Computed values

## Ag3In2(AsO4)3 (R-3c)
HSE06 results
calculated band gap: 2.88 eV

## GdSc₂₂TiTe₁₂S₂₄ (Pm)
HSE06 results
calculated band gap: 1.50 eV

## Hf2GeSi3 (Amm2)
r2SCAN results
calculated band gap: 0.00 eV

## CuO₂ (Pbca)
HSE06 results
calculated band gap: 2.85 eV

## Ba6AsH6I3 (R-3m)
G0W0 with spin-orbit coupling results
calculated band gap: 2.39 eV

## 2H-LiTaS₂ (P6₃/mmc)
HSE06 with spin-orbit coupling results
calculated band gap: 1.24 eV

## wurtzstannite Cu₂ZnSiSe₄
HSE06 results
calculated band gap: 1.68 eV
expt.: band gap 2.2 eV (wurtz-stannite, indirect, E parallel to c, extrapolated to 0 K)

## Mg₆Sb₂Te₃ (I4̄m2)
HSE06 results
calculated band gap: 2.06 eV

## BiInTeO₆ (P3̄1c)
HSE06 results
calculated band gap: 3.34 eV

## Bi₃MoO₆Cl₃ (C2/m)
r2SCAN+D4 results
calculated band gap: 1.55 eV

## Lu₃Pd₄ (I4/mmm)
r2SCAN+rVV10 results
calculated band gap: 0.00 eV

## Zn₃In₂O₆ (R3m)
r2SCAN results
calculated band gap: 1.08 eV
expt.: Zn3In2O6 (lamellar, wurtzite-type ZnO slabs interspersed with InO3 lamella, R-3m): band gap 2.6 eV

## Rb2BaPt2(CN)8 (P4/mmm)
HSE06 results
calculated band gap: 3.15 eV

## V₇Te (Pm3̄)
r2SCAN results
calculated band gap: 0.00 eV

## MoSi2-type Hf2Cu (I4/mmm)
r2SCAN results
calculated band gap: 0.00 eV

## BaMg₂GaAlN₄ (P2/m)
DD-r2SCANH with spin-orbit coupling results
calculated band gap: 3.69 eV